Simulation summary

the reaction Mo(Cp)* + H* → Mo* + CpH* on Mo(110) was studied in rev-vdW-DF2 (remark: this method missed its lab check; the saddle is only one stage's, and another may be higher; the barrier may be far too high, as the path may not begin at the reactant's lowest pose; DFT didn't follow the whole path), where its Ea relative to separately adsorbed reactants equals 0.87 eV.

the surface reaction CCHCHCHC(C)CHC(ads) + O(ads) → CCHC(C)CHCCHC(ads) + OH(ads) on Ru(10-11) was studied in r²SCAN+rVV10//rev-vdW-DF2 (remark: the same calculation in rev-vdW-DF2 missed its lab check), where its Ea relative to separately adsorbed reactants equals 1.54 eV.

the surface reaction CH2CCCHCHCH(ads) + O(ads) → CH2CCCHCHC(ads) + OH(ads) on Rh(211) was studied in rev-vdW-DF2 (remark: this method missed its lab check), where its Ea relative to separately adsorbed reactants equals 1.19 eV.